Calculated properties

At the HISS level, V₃MoRu₁₂ intermetallic (Imm2) (remark: doubtful: it includes the strain energy of another functional's geometry) shows a ΔH_mix relative to VRu₃ (P63/mmc) and MoRu₃ (P63/mmc) of -2.378 meV per atom.